When CaZn3O4 (space group Pm) is calculated with DFT (PBE), the mean Ca-site bond distance (CN = 4) is 2.211 Å.